## SnTiZr$_{19}$Sb$_{12}$N$_{3}$ [P312]
GGA-PBEsol results
magnetization M: 0.00 μB per atom